First-principles data

Compound; Functional; Remark; Base-10 logarithm of the forward reaction rate constant in s⁻¹ at 200 °C; Base-10 logarithm of the forward reaction rate constant in s⁻¹ at 300 °C; Base-10 logarithm of the forward reaction rate constant in s⁻¹ at 400 °C; log10 of the reverse rate coefficient in s⁻¹ per surface site at 300 °C, for unit coverages of the reacting species
*CF₃CO → *CF₂CO + *F over Ir(211); harmonic transition-state theory on rev-vdW-DF2; this method missed its lab check on barriers; 1.5; 3.5; 5.0; 2.0